{"formula": "Li4OsH6", "sg": "R-3c", "case": "Re substituting for Os, 1 in 4", "xc": "LDA", "total spin moment ms of the cell [Bohr magnetons]": 1, "maximum spin magnetic moment on a single atom [Bohr magnetons]": 0.686}
{"formula": "phenacite-type germanium nitride", "case": "Mn substitutional on Ge (MnGe), 1 out of 18", "xc": "PBEsol", "total spin moment ms of the cell [Bohr magnetons]": 3, "maximum spin magnetic moment on a single atom [Bohr magnetons]": 2.258}
{"formula": "TiSn3S2Se6", "sg": "P3m1, no. 156", "case": "Sc substitutional on Ti (ScTi), 1 out of 4", "xc": "r2SCAN+rVV10", "remark": "doubtful: the moment doesn't fit the electron count, so bands are partly filled on this k-mesh", "total spin moment ms of the cell [Bohr magnetons]": 0.556, "maximum spin magnetic moment on a single atom [Bohr magnetons]": 0.054}
{"formula": "zircon-type lutetium orthovanadate", "sg": "I41/amd, no. 141", "case": "Cd substitutional on Lu (Cd_Lu), 1 out of 8", "xc": "r2SCAN", "total spin moment ms of the cell [Bohr magnetons]": 1, "maximum spin magnetic moment on a single atom [Bohr magnetons]": 0.067}
{"formula": "WV3SeTe7", "sg": "Cm", "case": "neutral O interstitial, 36-atom cell", "xc": "HSEsol", "total spin moment ms of the cell [Bohr magnetons]": 11.86, "maximum spin magnetic moment on a single atom [Bohr magnetons]": 1.663}
{"formula": "In5P2Sb3", "sg": "Cm, no. 8", "case": "Pb substitutional on In (PbIn) (site 3 of 5), 1 out of 15", "xc": "r2SCANh", "remark": "doubtful", "total spin moment ms of the cell [Bohr magnetons]": 1, "maximum spin magnetic moment on a single atom [Bohr magnetons]": 0.059}
{"formula": "cubic diamond (carbon)", "case": "Cl at a substitutional site (ClC), 1 out of 54", "xc": "HSE06", "remark": "doubtful", "total spin moment ms of the cell [Bohr magnetons]": 0.500, "maximum spin magnetic moment on a single atom [Bohr magnetons]": 0.061}
{"formula": "Li2BaSiTe4", "sg": "I-42m, no. 121", "case": "Sb substitutional on Te (SbTe), 1 out of 16", "xc": "LDA", "total spin moment ms of the cell [Bohr magnetons]": 0.924, "maximum spin magnetic moment on a single atom [Bohr magnetons]": 0.205}
{"formula": "ZnGaAlSe3Te", "sg": "P1, no. 1", "case": "As substitutional on Te (AsTe), 1 out of 5", "xc": "r2SCAN", "total spin moment ms of the cell [Bohr magnetons]": 1, "maximum spin magnetic moment on a single atom [Bohr magnetons]": 0.413}
{"formula": "Na2ScCrSe4", "sg": "P2/m", "case": "neutral Na vacancy (site 2 of 2), 32-atom cell", "xc": "r2SCAN+rVV10", "remark": "doubtful: the moment doesn't fit the electron count, so bands are partly filled on this k-mesh", "total spin moment ms of the cell [Bohr magnetons]": 11.44, "maximum spin magnetic moment on a single atom [Bohr magnetons]": 3.069}
{"formula": "In2Si2O7 (indium disilicate)", "sg": "C2/m, no. 12", "case": "Hg substitutional on In (HgIn), 1 out of 6", "xc": "PBEsol", "total spin moment ms of the cell [Bohr magnetons]": 1, "maximum spin magnetic moment on a single atom [Bohr magnetons]": 0.195}
{"formula": "CuTi2O5", "sg": "C2/c, no. 15", "case": "neutral O vacancy (VO) (2-fold site), 32-site supercell", "xc": "r2SCAN", "total spin moment ms of the cell [Bohr magnetons]": 0.000, "maximum spin magnetic moment on a single atom [Bohr magnetons]": 0.607}
{"formula": "Ba3Y4O9", "sg": "R3, no. 146", "case": "Au substitutional on Y (AuY) (site 2 of 4), 1 out of 8", "xc": "PBEsol", "remark": "doubtful: the cell's symmetry or starting geometry may have kept it from a lower structure", "total spin moment ms of the cell [Bohr magnetons]": 2, "maximum spin magnetic moment on a single atom [Bohr magnetons]": 0.702}
{"formula": "Rb2ReFCl5", "sg": "I4mm, no. 107", "case": "Br substitutional on Cl (BrCl) (site 1 of 2), 1 out of 20", "xc": "r2SCAN", "total spin moment ms of the cell [Bohr magnetons]": 12, "maximum spin magnetic moment on a single atom [Bohr magnetons]": 1.627}
{"formula": "orthorhombic lanthanum manganite", "case": "Ni substitutional on Mn (NiMn), 1 out of 8", "xc": "BEEF-vdW", "remark": "doubtful: the moment doesn't fit the electron count, so bands are partly filled on this k-mesh", "total spin moment ms of the cell [Bohr magnetons]": 28.71, "maximum spin magnetic moment on a single atom [Bohr magnetons]": 3.793}
{"formula": "WMoSe2Te2", "sg": "P3m1, no. 156", "case": "I substitutional on Te (ITe) (site 2 of 4), 1 out of 12", "xc": "r2SCAN+D3(BJ)", "remark": "doubtful", "total spin moment ms of the cell [Bohr magnetons]": 0.250, "maximum spin magnetic moment on a single atom [Bohr magnetons]": 0.042}
{"formula": "AgZn2AlS4", "sg": "I-42m, no. 121", "case": "Au substitutional on Zn (AuZn), 1 out of 8", "xc": "r2SCAN+rVV10", "total spin moment ms of the cell [Bohr magnetons]": 1, "maximum spin magnetic moment on a single atom [Bohr magnetons]": 0.226}
{"formula": "Zr3VN4", "sg": "R-3m, no. 166", "case": "Ti substitutional on vanadium (Ti_V), 1 out of 4", "xc": "HSE06", "remark": "doubtful", "total spin moment ms of the cell [Bohr magnetons]": 6.202, "maximum spin magnetic moment on a single atom [Bohr magnetons]": 1.875}
{"formula": "akimotoite (magnesium metasilicate)", "sg": "R-3, no. 148", "case": "Y substitutional on Mg (YMg), 1 out of 8", "xc": "MS-PBEl", "total spin moment ms of the cell [Bohr magnetons]": 0.924, "maximum spin magnetic moment on a single atom [Bohr magnetons]": 0.519}
{"formula": "palmierite-type Ba3Nb2O8", "sg": "R-3m", "case": "Br substituting for O (2-fold site), 1 in 16", "xc": "r2SCAN+D3(BJ)-ATM", "total spin moment ms of the cell [Bohr magnetons]": 1, "maximum spin magnetic moment on a single atom [Bohr magnetons]": 0.411}
{"formula": "Bi2S2Se", "sg": "Immm, no. 71", "case": "As substitutional on Se (AsSe), As doping level: 20%", "xc": "r2SCAN+D3(BJ)", "total spin moment ms of the cell [Bohr magnetons]": 1, "maximum spin magnetic moment on a single atom [Bohr magnetons]": 0.385}
{"formula": "ZnO2 (zinc peroxide)", "sg": "Pa-3, no. 205", "case": "In substitutional on Zn (InZn), 1 out of 16", "xc": "PBEsol+SOC", "total spin moment ms of the cell [Bohr magnetons]": 1, "maximum spin magnetic moment on a single atom [Bohr magnetons]": 0.395, "magnitude of the largest atomic orbital magnetic moment [Bohr magnetons]": 0.000}
{"formula": "Cd2Zn3O5", "sg": "Imm2, no. 44", "case": "Cu substitutional on Zn (CuZn) (site 1 of 2), 1 out of 9", "xc": "r2SCAN+D4", "total spin moment ms of the cell [Bohr magnetons]": 1.003, "maximum spin magnetic moment on a single atom [Bohr magnetons]": 0.658}
{"formula": "Mg2WO5", "sg": "Cmcm, no. 63", "case": "N substitutional on O (NO) (3-fold site), 1 out of 30", "xc": "r2SCAN+D3(BJ)-ATM", "total spin moment ms of the cell [Bohr magnetons]": 1, "maximum spin magnetic moment on a single atom [Bohr magnetons]": 0.625}
{"formula": "KYIn2I6", "sg": "R3, no. 146", "case": "neutral I vacancy (VI) (4-fold site), 30-site supercell", "xc": "WC", "total spin moment ms of the cell [Bohr magnetons]": 1, "maximum spin magnetic moment on a single atom [Bohr magnetons]": 0.366}
{"formula": "AgGaSnS4", "sg": "I-4, no. 82", "case": "Bi substitutional on Sn (BiSn), 1 out of 5", "xc": "vdW-DF2", "total spin moment ms of the cell [Bohr magnetons]": 1, "maximum spin magnetic moment on a single atom [Bohr magnetons]": 0.193}
{"formula": "MgBeZn2Te4", "sg": "P3m1", "case": "Ga substituting for Zn (site 1 of 2), 1 in 8", "xc": "r2SCAN", "remark": "doubtful: the moment doesn't fit the electron count, so bands are partly filled on this k-mesh", "total spin moment ms of the cell [Bohr magnetons]": 0.556, "maximum spin magnetic moment on a single atom [Bohr magnetons]": 0.134}
{"formula": "ZrO2", "sg": "Pca21", "case": "Ca substituting for Zr, 1 in 8", "xc": "r2SCAN+D3(BJ)", "total spin moment ms of the cell [Bohr magnetons]": 2, "maximum spin magnetic moment on a single atom [Bohr magnetons]": 0.504}
{"formula": "MnGa12", "sg": "Im-3, no. 204", "case": "Cu substitutional on Mn (CuMn), 1 out of 4", "xc": "PBEsol", "remark": "doubtful: two programs disagree under PBEsol", "total spin moment ms of the cell [Bohr magnetons]": 2.122, "maximum spin magnetic moment on a single atom [Bohr magnetons]": 2.088}
{"formula": "NiAl2O4 (nickel aluminate)", "sg": "I41/amd, no. 141", "case": "Cr substitutional on Al (CrAl), 1 out of 8", "xc": "HSE06", "total spin moment ms of the cell [Bohr magnetons]": 11, "maximum spin magnetic moment on a single atom [Bohr magnetons]": 2.641}
{"formula": "Be3CdZn3S7", "sg": "R3m, no. 160", "case": "neutral Zn vacancy (VZn) (site 2 of 3), 42-site supercell", "xc": "r2SCAN", "remark": "doubtful: the moment doesn't fit the electron count, so bands are partly filled on this k-mesh", "total spin moment ms of the cell [Bohr magnetons]": 0.852, "maximum spin magnetic moment on a single atom [Bohr magnetons]": 0.314}
{"formula": "Hf2TiSiC4", "sg": "P3m1, no. 156", "case": "Nb substitutional on Ti (NbTi), 1 out of 4", "xc": "TM", "remark": "doubtful", "total spin moment ms of the cell [Bohr magnetons]": 0.242, "maximum spin magnetic moment on a single atom [Bohr magnetons]": 0.016}